First-principles data

TM run on VPt2S2Se4 [P-3m1], FM ordering finished: net moment = 0.1 μB/atom
r²SCAN run on V4Pd3Pt [Fmm2], in the Ti4Pd3Pt lattice finished: net moment = 0.8 μB/atom
mBEEF run on MnC18N5H16O4 [P-1], under uniaxial strain of +3% in the [001] direction finished: net moment = 0.1 μB/atom
GGA-PBEsol run on MnFe5CoGe [P2/m] finished: net moment = 1.7 μB/atom